First-principles data

Formula; Space group; Case; Method; Remark; E_surf [J/m^2]
YNi4P2(001); P42/mnm, No. 136; 5.3 Å thick film; DFT-PBEsol; -; 2.04
Mg3PtPd2Ga3(10-10); P-62m, No. 189; 12.0 Å thick film; TM; doubtful: it includes the strain energy of another functional's geometry; 1.47
Li2PbGeS3Se; Cm; (010) surface, 9.2 Å film; DFT (LDA); doubtful: it includes the strain energy of another functional's geometry; 0.55
Sc2MoMn(110); P4mm, No. 99; 8.5 Å thick film; PET-OMat-S (machine-learned potential); -; 1.35
InAl4Sb5(100); I-4m2, No. 119; 4.4 Å thick film; rev-vdW-DF2; doubtful: it includes the strain energy of another functional's geometry; 0.56
B19 MoRh(001); -; 4.8 Å thick film; optB88-vdW; doubtful: it includes the strain energy of another functional's geometry; 2.47
Sc2GeS; R-3m; (10-10) surface, 5.4 Å film; DFT-r2SCAN; -; 1.65
CrMn2Ni(110); Fm-3m, No. 225; 4.0 Å thick film; DFT-PBEsol; doubtful; 2.37
Sr2Mg6Zn3(10-10); P-62m, No. 189; 7.4 Å thick film; DFT-HSE06; doubtful: it includes the strain energy of another functional's geometry; 0.68
Ca6ZnGa; I4/mmm; (100) surface, 10.5 Å film; DFT (LDA); doubtful: it includes the strain energy of another functional's geometry; 0.64
MgPd2Ag6(001); C2/m, No. 12; 12.0 Å thick film; EAM (force field); -; 1.27
Mg2Ir2Al(010); Immm, No. 71; 11.1 Å thick film; PET-MAD-S 1.6 (machine-learned potential); -; 2.21
WRh3(100); Pmmn, No. 59; 10.8 Å thick film; DFT-r2SCAN; -; 2.64
Co3PtNi2(11-20); P3m1, No. 156; 7.7 Å thick film; DFT-HSE06; doubtful: it includes the strain energy of another functional's geometry; 1.65
Sc2AuAl3(10-10); P63/mmc, No. 194; 9.3 Å thick film; BEEF-vdW; doubtful: it includes the strain energy of another functional's geometry; 1.38
Ni3Ge2(0001); R-3m, No. 166; 6.1 Å thick film; HISS; doubtful: it includes the strain energy of another functional's geometry; 1.56